First-principles data

Calculations on Ga$_4$CeNaS$_8$ (space group Fddd, orthorhombic) with HSE06 yield a calculated bandgap energy of 3.22 eV. Calculations on Zr8C2N (space group C2/m) with r²SCAN yield a crystallographic density D$_x$ of 6.35 g/cm³. With HSE06, we obtain for MoPuF$_6$ (space group C2/m, monoclinic) a maximum absolute local magnetic moment on Pu (atomic-sphere integration) of 4.50 μB and a maximum absolute local magnetic moment on Mo (atomic-sphere integration) of 1.71 μB. With r²SCAN+U, we obtain for Cr$_3$Fe$_2$MgO$_8$ (space group Cm, monoclinic) a splitting between the top valence band and the next same-spin band of 0.78 eV.